Simulation summary

| compound | space group | case | theory | remark | electron affinity [eV] |
|---|---|---|---|---|---|
| TaYN<sub>2</sub>O(010) surface | Pmc2<sub>1</sub>, no. 26 | 12.2 Å thick | AM05 | - | 2.8 |
| IrKS<sub>2</sub>(11-20) surface | R-3m, no. 166 | 7.4 Å thick | optB86b-vdW | - | 3.3 |
| ordered Ge<sub>0.2</sub>Si<sub>0.8</sub>(001) surface | I4<sub>1</sub>/amd, no. 141 | H-terminated 20.5 Å slab | r²SCAN | - | 4.0 |
| SrCl4 | P-1 | (100) surface, 15.3 Å film | TASK | - | 4.7 |
| PbCs<sub>2</sub>SbH(010) surface | P2<sub>1</sub>/m, no. 11 | 9.3 Å thick | PBEsol | - | 2.5 |
| TlKS(100) surface | P2<sub>1</sub>/m, no. 11 | 22.2 Å thick | r²SCAN | - | 1.6 |
| SnPb<sub>2</sub>STe<sub>2</sub>(11-20) surface | P3m1, no. 156 | 11.0 Å thick | PBEsol | - | 4.0 |
| ordered BeSe<sub>0.5</sub>Te<sub>0.5</sub>(110) surface | I-42d, no. 122 | 9.5 Å thick | PBEsol+D3 | - | 3.9 |
| CdZn4Se2Te3 | R3m | (11-20) surface, 6.3 Å film | HSE06 | - | 3.4 |
| CdMn2Br6 | C2/m | sheet, 2 layers | r2SCAN+rVV10 | - | 3.8 |
| SnPb<sub>3</sub>Se<sub>4</sub> | - | film, in (110) orientation,, ~12 Å thick ({100} of the parent cubic lattice), outermost Sn replaced by Zn | HSE06 | - | 3.3 |
| TlLiSe<sub>2</sub>(110) surface | I-42d, no. 122 | 4.2 Å thick | LDA | - | 4.3 |
| Sr<sub>2</sub>TeBr<sub>2</sub> | R-3m, no. 166 | two-dimensional crystal, 3-layer stack | rVV10 | - | 3.2 |
| ZnCd<sub>2</sub>SeTe<sub>2</sub>(010) surface | Cmc2<sub>1</sub>, no. 36 | 11.4 Å thick | PBEsol | - | 4.1 |
| VNICl<sub>3</sub> | P-1, no. 2 | two-dimensional crystal, thickness 1 layer | LDA | - | 5.6 |
| ordered HgSe<sub>0.6</sub>Te<sub>0.4</sub>(010) surface | Imm2, no. 44 | 11.1 Å thick | LDA | - | 4.9 |
| Pt<sub>3</sub>TeS<sub>4</sub>Se | - | neutral Te on the Se site (TeSe) in a sheet, 36 atoms per supercell | r2SCAN+rVV10 | doubtful | 4.0 |
| IrSiTe(100) surface | P2<sub>1</sub>/c, no. 14 | 5.8 Å thick | TASK | - | 4.8 |
| BiZnFr(11-20) surface | P-6m2, no. 187 | 4.7 Å thick | PBEsol | - | 2.2 |
| Al2BP3 | - | (100) film, about 7 Å thick (on the ordered crystal's own axes), with N for the outermost P | HSE06 | - | 3.8 |
| MgCd2Se3 | P-3m1 | (10-10) surface, 6.8 Å film | HSEsol | - | 3.6 |
| HfTiS4 | C2/m | sheet, 3 layers | rVV10 | doubtful: the cells may differ in a second way, such as a distortion that only some of them made, so their differences needn't come from the stated change | 5.9 |
| Zn<sub>2</sub>CdSe<sub>2</sub>Te(11-20) surface | P3m1, no. 156 | 8.4 Å thick | HISS+SOC | - | 3.6 |
| Li2Cu2TiS4 | I-42m | (001) surface, 22.5 Å film | r²SCAN | - | 2.1 |